First-principles data

When an unsupported (0001) nanosheet of 3 cation layers taken from the wurtzite polymorph of ZnO (P6_3mc) (2×2 cell, with 2 × (F⁻ added on the positive face and H⁺ added on the negative face) per 36 Å² cell) is calculated with r2SCAN+rVV10 (remark: not checked against measurements; rough), the energy of a triplet state above the singlet is 3.1 eV. We ran r2SCAN+rVV10 on an unsupported 6-cation-layer (001) slab cleaved from ferroelectric o-ZrO2 (Pca21) (polar axis c, with 2 × (O added as a peroxide) on each face per 27 Å² cell, faces named by its polarization as cut) (remark: not checked against measurements; the film left that phase as it relaxed, and what it became depends on the search; rough) and found that its energy of a triplet state above the singlet is 3.1 eV. We ran r2SCAN+rVV10 on a free-standing (011) film of 5 cation layers cut from non-polar orthorhombic (Pbcn) Hf0.5Zr0.5O2 (indexed on a 4.9 × 5.7 × 5.2 Å cell, Hf and Zr in alternate planes, bare) (remark: not checked against measurements; only metastable; rough) and found that its energy of a triplet state above the singlet is 4.7 eV. When a free-standing α-Al2O3(10-10) thin film (corundum, R-3c, 12 cation layers) (indexed on a 4.8 × 4.8 × 13.0 Å cell, with 2 × (O added as a peroxide) on each face per 62 Å² cell) is calculated with r2SCAN+rVV10 (remark: not checked against measurements; rough), the energy of a triplet state above the singlet is 3.3 eV. We ran r2SCAN+rVV10 on an unsupported 6-cation-layer (010) slab cleaved from ferroelectric o-HfO2 (Pca21) (polar axis c, with 2 × (O added as a peroxide) on each face per 26 Å² cell) (remark: not checked against measurements; rough) and found that its energy of a triplet state above the singlet is 2.9 eV. We ran r2SCAN+rVV10 on an unsupported (0001) nanosheet of 6 cation layers taken from the wurtzite polymorph of GaN (P6_3mc) (bare) (remark: not checked against measurements; unsure, as the film's gap is nearly or fully closed in r2SCAN+rVV10; rough) and found that its energy of a triplet state above the singlet is 0.9 eV. When a freestanding anatase (I41/amd) TiO2 (101) slab with 4 cation layers (2×1 cell, with 5 H2O taken up on each face per 39 Å² cell) is calculated with r2SCAN+rVV10 (remark: not checked against measurements; rough), the energy of a triplet state above the singlet is 3.1 eV.